First-principles data

Crystal, Space group, Method, Result
Pd4HfMg3, I4/mmm, r2SCAN, average net Bader charge per Mg atom 1.58 e; average net Bader charge per Hf atom 1.71 e; average net Bader charge per Pd atom -1.62 e
La4Sb3O4, Amm2, r2SCAN, average net Bader charge per La atom 1.98 e; average net Bader charge per Sb atom -0.82 e; average net Bader charge per O atom -1.37 e
Ga7Cs, R-3m, r2SCAN, average net Bader charge per Cs atom 0.70 e; average net Bader charge per Ga atom -0.10 e
GaTlNaBr3, P21/m, r2SCAN+rVV10, average net Bader charge per Na atom 0.87 e; average net Bader charge per Tl atom 0.67 e; average net Bader charge per Ga atom 0.56 e; average net Bader charge per Br atom -0.70 e
PdAu6Sn, P-6m2, r2SCAN, average net Bader charge per Pd atom 0.06 e; average net Bader charge per Au atom -0.16 e; average net Bader charge per Sn atom 0.92 e
dipotassium hexafluoromanganate (K2MnF6), P63mc, r2SCAN+U, average net Bader charge per K atom 0.91 e; average net Bader charge per Mn atom 2.25 e; average net Bader charge per F atom -0.68 e
In11Sb3O24, P1, r2SCAN, average net Bader charge per In atom 2.00 e; average net Bader charge per Sb atom 3.04 e; average net Bader charge per O atom -1.30 e
LiNb4O6, Pmmm, r2SCAN, average net Bader charge per Li atom 0.91 e; average net Bader charge per Nb atom 1.70 e; average net Bader charge per O atom -1.29 e
InTl3Li2I6, C2/m, r2SCAN+rVV10, average net Bader charge per Li atom 0.92 e; average net Bader charge per Tl atom 0.58 e; average net Bader charge per In atom 0.62 e; average net Bader charge per I atom -0.70 e
Ir2MgLaGe2, P-3m1, r2SCAN, average net Bader charge per La atom 1.64 e; average net Bader charge per Mg atom 1.63 e; average net Bader charge per Ir atom -1.55 e; average net Bader charge per Ge atom -0.09 e
NdMn3V4O12, R-3, r2SCAN+U, average net Bader charge per Nd atom 2.19 e; average net Bader charge per Mn atom 1.73 e; average net Bader charge per V atom 2.00 e; average net Bader charge per O atom -1.28 e
HfMgSc4, P4/mmm, r2SCAN, average net Bader charge per Sc atom 0.55 e; average net Bader charge per Mg atom -0.77 e; average net Bader charge per Hf atom -1.45 e
Ga4PtCoSc2, Amm2, r2SCAN, average net Bader charge per Sc atom 1.59 e; average net Bader charge per Co atom -0.85 e; average net Bader charge per Pt atom -1.74 e; average net Bader charge per Ga atom -0.15 e
Nd3SbO7, Cmcm, r2SCAN, average net Bader charge per Nd atom 2.22 e; average net Bader charge per Sb atom 3.05 e; average net Bader charge per O atom -1.39 e
dimethyltellurium diiodide (C2H6TeI2), C2/c, r2SCAN+rVV10, average net Bader charge per C atom -0.40 e; average net Bader charge per H atom 0.08 e; average net Bader charge per Te atom 1.11 e; average net Bader charge per I atom -0.40 e
Ca2TlCs2Cl7, I4/mmm, r2SCAN+rVV10, average net Bader charge per Cs atom 0.87 e; average net Bader charge per Tl atom 0.83 e; average net Bader charge per Ca atom 1.58 e; average net Bader charge per Cl atom -0.82 e
Sr2MgAg7, P-4m2, r2SCAN, average net Bader charge per Sr atom 1.41 e; average net Bader charge per Mg atom 1.43 e; average net Bader charge per Ag atom -0.61 e
Ga2CuNi2, P4/mbm, r2SCAN, average net Bader charge per Ni atom -0.30 e; average net Bader charge per Cu atom 0.09 e; average net Bader charge per Ga atom 0.26 e
NiY, Cmcm, r2SCAN, average net Bader charge per Y atom 1.50 e; average net Bader charge per Ni atom -1.50 e
InTl3F4, Pmn21, r2SCAN+rVV10, average net Bader charge per Tl atom 0.76 e; average net Bader charge per In atom 0.92 e; average net Bader charge per F atom -0.80 e
IrBa8O2, C2/m, r2SCAN+rVV10, average net Bader charge per Ba atom 0.63 e; average net Bader charge per Ir atom -2.05 e; average net Bader charge per O atom -1.48 e
KCd4P3, R-3m, r2SCAN, average net Bader charge per K atom 0.79 e; average net Bader charge per Cd atom 0.59 e; average net Bader charge per P atom -1.05 e
gadolinium scandium oxide (GdScO3), R-3c, r2SCAN, average net Bader charge per Gd atom 2.13 e; average net Bader charge per Sc atom 2.08 e; average net Bader charge per O atom -1.40 e
RuMnSrGe2, I-4m2, r2SCAN, average net Bader charge per Sr atom 1.38 e; average net Bader charge per Mn atom 0.55 e; average net Bader charge per Ru atom -0.61 e; average net Bader charge per Ge atom -0.66 e
Cu5In, Cmmm, r2SCAN, average net Bader charge per Cu atom -0.08 e; average net Bader charge per In atom 0.38 e
HfIr2Al3, Pmc21, r2SCAN, average net Bader charge per Hf atom 1.64 e; average net Bader charge per Ir atom -3.59 e; average net Bader charge per Al atom 1.85 e
CsGeBr2F, Cm, r2SCAN+rVV10, average net Bader charge per Cs atom 0.87 e; average net Bader charge per Ge atom 1.20 e; average net Bader charge per Br atom -0.65 e; average net Bader charge per F atom -0.77 e
Au2CoLa6N, P21/c, r2SCAN, average net Bader charge per La atom 1.21 e; average net Bader charge per Co atom -1.49 e; average net Bader charge per Au atom -1.98 e; average net Bader charge per N atom -1.82 e
C4H6BF4LiO2, P212121, r2SCAN+rVV10, average net Bader charge per Li atom 0.92 e; average net Bader charge per H atom 0.06 e; average net Bader charge per B atom 2.52 e; average net Bader charge per C atom 0.52 e; average net Bader charge per O atom -1.22 e; average net Bader charge per F atom -0.87 e
C13H13Br3O3, P-1, r2SCAN+rVV10, average net Bader charge per C atom 0.23 e; average net Bader charge per H atom 0.06 e; average net Bader charge per O atom -1.14 e; average net Bader charge per Br atom -0.10 e
Ba2InBi2, P4/mbm, r2SCAN+rVV10, average net Bader charge per Ba atom 1.23 e; average net Bader charge per In atom -0.41 e; average net Bader charge per Bi atom -1.02 e
K2SeS3, P21/c, r2SCAN+rVV10, average net Bader charge per K atom 0.82 e; average net Bader charge per Se atom 0.61 e; average net Bader charge per S atom -0.75 e